Calculated properties

MgZnO2:Ce (space group Pmc2₁) with Ce substituting 6.25% of Mg, [Ce_Mg] = 1.3×10²¹ cm⁻³, neutral dopants arranged periodically in an ordered alloy, fixed undoped r2SCAN cell, without spin-orbit interaction / LAK on r²SCAN geometries (remark: not checked against measurements) / mean energy of the minority-spin Ce f level in the conduction band (above the valence band edge): 5.75 eV / bottom of the minority-spin Ce f level in the conduction band (above the valence band edge): 4.83 eV / top of the minority-spin Ce f level in the conduction band (above the valence band edge): 7.36 eV / filling of the minority-spin Ce f level in the conduction band: 0.0 % / share on Ce of the minority-spin Ce f level in the conduction band: 76 %